DFT results

gaseous 4-NCC6H4NH2, name: 4-aminobenzonitrile
functional: ωB97X-D3(BJ)
zero-point energy: 3.185 eV

gas-phase dissociation CuCl(C2Me2) → Cu(C2Me2) + Cl, C2Me2: 2-butyne
functional: r2SCAN-D4//ωB97X-D3(BJ)
remark: not checked against measurements
bond dissociation energy at 0 K: 5.18 eV

perovskite modification of PbTiO<sub>3</sub>, coherently strained (001) film, biaxial ε<sub>∥</sub> = -3%, P4mm symmetry, referred to pseudocubic axes with b ≥ a
functional: PBEsol
remark: not checked against measurements; functionals give different forms of the perovskite cell
lattice constant a: 3.871 Å
lattice constant b: 3.871 Å
lattice constant c: 4.227 Å
volume per formula unit: 63.35 Å³
mean bond angle at the anions that join octahedra: 165.9 degrees

titanium nitride (Fm-3m), free-standing 0.57 nm diameter [110] nanowire, modeled as a periodic Ti<sub>4</sub>N<sub>4</sub> cell of 8 atoms
functional: r2SCAN
remark: magnetic here, unlike the bulk, perhaps spuriously
density of states at the Fermi level: 0.443 states/(eV atom)